DFT results

Calculations on a (001) slab of monoclinic Sn3WO6 [C2/c] with r2SCAN+U yield a surface energy σ of 0.14 J m-2.